DFT results

Crystal & System & Method & Remark & Result \\
\hline
an extra F atom in amorphous Ti37Al27C36 & mean over cells, without zero-point energy & RPBE on rescaled r2SCAN geometries & not checked against measurements; a cell of the glass isn't fully settled; the glass itself settled at a site, which makes this unsure; a site's energy may be too low, if the glass itself settled; a most stable site has a host atom moved to another place, and a lower one may have been missed; a learned potential made the glass & solution energy E$_s$ per dissolved atom at the energetically preferred site, from F$_2$ gas -3.37 eV \\
an extra Cl atom in amorphous Ti35Si22N43 & in one cell, at the most stable site, with nearby atoms Si 2.29, Ti 2.65, Ti 2.82, Ti 2.87, Ti 3.01, Ti 3.35 Å away, without zero-point energy & RPBE on rescaled r2SCAN geometries & not checked against measurements; a most stable site has a host atom moved to another place, and a lower one may have been missed; a learned potential made the glass & solution energy E$_s$ per dissolved atom at the energetically preferred site, from Cl$_2$ gas -0.17 eV \\
excess fluorine atom in a-Ta$_4$N$_5$ & mean over cells, without zero-point energy & DFT-r2SCAN & not checked against measurements; a most stable site has a host atom moved to another place, and a lower one may have been missed; a learned potential made the glass & solution energy E$_s$ per dissolved atom at the energetically preferred site, from F$_2$ gas -4.45 eV \\
an extra O atom in amorphous TiSi & mean over cells, without zero-point energy & DFT-r2SCAN & not checked against measurements; a site's energy may be too low, if the glass itself settled; a most stable site has a host atom moved to another place, and a lower one may have been missed; a learned potential made the glass & solution energy E$_s$ per dissolved atom at the energetically preferred site, from O$_2$ gas (spin S = 1) -4.04 eV \\
excess oxygen atom in a-Ta$_4$N$_5$ & mean over cells, without zero-point energy & PBEsol on rescaled r2SCAN geometries & not checked against measurements; a most stable site has a host atom moved to another place, and a lower one may have been missed; a learned potential made the glass & solution energy E$_s$ per dissolved atom at the energetically preferred site, from O$_2$ gas (spin S = 1) -4.21 eV \\
an extra O atom in amorphous Ru50Ta50 & in one cell, at the most stable site, with nearby atoms Ta 2.07, Ta 2.11, Ta 2.12, Ta 2.27, Ta 2.29 Å away, without zero-point energy & RPBE on rescaled r2SCAN geometries & not checked against measurements; a learned potential made the glass & solution energy E$_s$ per dissolved atom at the energetically preferred site, from O$_2$ gas (spin S = 1) -2.73 eV \\
excess oxygen atom in a-W$_{36}$Si$_{14}$N$_{50}$ & mean over cells, without zero-point energy & DFT-r2SCAN & not checked against measurements; a learned potential made the glass & solution energy E$_s$ per dissolved atom at the energetically preferred site, from O$_2$ gas (spin S = 1) -4.23 eV \\
an extra N atom in amorphous Ru50Ta50 & mean over cells, without zero-point energy & RPBE on rescaled r2SCAN geometries & not checked against measurements; a learned potential made the glass & solution energy E$_s$ per dissolved atom at the energetically preferred site, from N$_2$ gas -1.42 eV \\
an extra Cl atom in amorphous TaN & in one cell, at the most stable site, with nearby atoms Ta 2.45, Ta 2.53, N 2.58, N 2.74, Ta 2.75, N 2.76, Ta 2.78 Å away, without zero-point energy & RPBE on rescaled r2SCAN geometries & not checked against measurements; a learned potential made the glass & solution energy E$_s$ per dissolved atom at the energetically preferred site, from Cl$_2$ gas -0.39 eV \\
excess fluorine atom in a-TaN & mean over cells, without zero-point energy & RPBE on rescaled r2SCAN geometries & not checked against measurements; a learned potential made the glass & solution energy E$_s$ per dissolved atom at the energetically preferred site, from F$_2$ gas -3.30 eV \\
excess hydrogen atom in a-Pd$_{78}$Cu$_6$Si$_{16}$ & in one cell, at the most stable site, with nearby atoms Pd 1.80, Pd 1.84, Pd 1.92, Pd 1.99 Å away, without zero-point energy & RPBE on rescaled r2SCAN geometries & the same calculation in r2SCAN missed its lab check on diffusion barriers; a learned potential made the glass & solution energy E$_s$ per dissolved atom at the energetically preferred site, from H$_2$ gas -0.10 eV \\
excess oxygen atom in a-Ru$_{72}$B$_{28}$ & in one cell, at the most stable site, with nearby atoms B 1.40, B 1.44, Ru 2.03 Å away, without zero-point energy & RPBE on rescaled r2SCAN geometries & not checked against measurements; a learned potential made the glass & solution energy E$_s$ per dissolved atom at the energetically preferred site, from O$_2$ gas (spin S = 1) -0.41 eV \\
excess hydrogen atom in a-Ru$_{50}$Ta$_{50}$ & in one cell, at the most stable site, with nearby atoms Ta 1.95, Ta 1.97, Ta 1.98, Ta 2.08 Å away, without zero-point energy & DFT-r2SCAN & this method missed its lab check on diffusion barriers; a learned potential made the glass & solution energy E$_s$ per dissolved atom at the energetically preferred site, from H$_2$ gas -0.46 eV \\
an extra C atom in amorphous Ta2N & in one cell, at the most stable site, with nearby atoms Ta 2.11, Ta 2.17, Ta 2.21, Ta 2.28, Ta 2.33, Ta 2.51 Å away, without zero-point energy & PBEsol on rescaled r2SCAN geometries & not checked against measurements; a learned potential made the glass & solution energy at the most stable site (per atom, from diamond) -1.60 eV \\
excess oxygen atom in a-MoN & mean over cells, without zero-point energy & RPBE on rescaled r2SCAN geometries & not checked against measurements; a most stable site has a host atom moved to another place, and a lower one may have been missed; a learned potential made the glass & solution energy E$_s$ per dissolved atom at the energetically preferred site, from O$_2$ gas (spin S = 1) -2.37 eV \\
excess hydrogen atom in a-Ti$_{60}$Ni$_{40}$ & in one cell, at the most stable site, with nearby atoms Ti 1.88, Ti 1.90, Ti 1.92, Ti 1.93 Å away, without zero-point energy & PBEsol on rescaled r2SCAN geometries & the same calculation in r2SCAN missed its lab check on diffusion barriers; a learned potential made the glass & solution energy E$_s$ per dissolved atom at the energetically preferred site, from H$_2$ gas -0.85 eV \\
an extra H atom in amorphous Ta4N5 & in one cell, at the most stable site, with nearby atoms N 1.03, N 1.99, Ta 2.63 Å away, without zero-point energy & RPBE on rescaled r2SCAN geometries & not checked against measurements; a learned potential made the glass & solution energy E$_s$ per dissolved atom at the energetically preferred site, from H$_2$ gas -0.15 eV \\
an extra F atom in amorphous Ti42Si8N50 & mean over cells, without zero-point energy & PBEsol on rescaled r2SCAN geometries & not checked against measurements; a most stable site has a host atom moved to another place, and a lower one may have been missed; a learned potential made the glass & solution energy E$_s$ per dissolved atom at the energetically preferred site, from F$_2$ gas -4.37 eV \\
an extra F atom in amorphous TiN & in one cell, at the most stable site, with nearby atoms Ti 2.06, Ti 2.12, Ti 2.20 Å away, without zero-point energy & PBEsol on rescaled r2SCAN geometries & not checked against measurements; a learned potential made the glass & solution energy E$_s$ per dissolved atom at the energetically preferred site, from F$_2$ gas -3.77 eV \\
excess hydrogen atom in a-Ti$_{35}$Si$_{22}$N$_{43}$ & mean over cells, without zero-point energy & RPBE on rescaled r2SCAN geometries & not checked against measurements; a learned potential made the glass & solution energy E$_s$ per dissolved atom at the energetically preferred site, from H$_2$ gas -0.18 eV \\
excess fluorine atom in a-MoN & in one cell, at the most stable site, with nearby atoms Mo 2.08, Mo 2.22, Mo 2.40 Å away, without zero-point energy & RPBE on rescaled r2SCAN geometries & not checked against measurements; a most stable site has a host atom moved to another place, and a lower one may have been missed; a learned potential made the glass & solution energy E$_s$ per dissolved atom at the energetically preferred site, from F$_2$ gas -2.94 eV \\
an extra O atom in amorphous Ti35Si22N43 & mean over cells, without zero-point energy & RPBE on rescaled r2SCAN geometries & not checked against measurements; a site's energy may be too low, if the glass itself settled; a most stable site has a host atom moved to another place, and a lower one may have been missed; a learned potential made the glass & solution energy E$_s$ per dissolved atom at the energetically preferred site, from O$_2$ gas (spin S = 1) -3.51 eV \\
excess nitrogen atom in a-Ta$_4$N$_5$ & in one cell, at the most stable site, with nearby atoms Ta 1.98, Ta 2.04, Ta 2.26, Ta 2.27, Ta 2.33 Å away, without zero-point energy & DFT-r2SCAN & not checked against measurements; a learned potential made the glass & solution energy E$_s$ per dissolved atom at the energetically preferred site, from N$_2$ gas -1.88 eV \\
an extra C atom in amorphous Ta4N5 & in one cell, at the most stable site, with nearby atoms Ta 2.10, Ta 2.15, Ta 2.19, Ta 2.22, Ta 2.26 Å away, without zero-point energy & DFT-r2SCAN & not checked against measurements; the glass itself settled at a site, which makes this unsure; a learned potential made the glass & solution energy at the most stable site (per atom, from diamond) 0.37 eV \\